* orthorhombic Sb2Se3, vanadium dopant on a Sb site, 4c Wyckoff site, 5 Se neighbors, mean distance 2.84 Å: r2SCAN+rVV10 m_loc(V), q = -1, PAW-sphere projection 2.55 Bohr magnetons